Calculated properties

Crystal	Case	Functional	Remark	Core-level F 1s binding energy (from the vacuum level of the adsorbate-free surface, calibrated to one measured line) [eV]
hydroxyl-covered monoclinic HfO2(-111) with OH densities of 2.3 nm⁻² (terminal) and 2.3 nm⁻² (bridging)	F atom (bonded to Ta; accepting an H bond from O; one of 3 alike) of intact adsorbed TaF5, θ = 0.76 nm⁻²	r2SCAN ΔSCF on r2SCAN+rVV10 geometries	its lab check passed, but had no case like this; partly dissociated, with a bond stretched by over 18%; a bond of the surface opens	690.11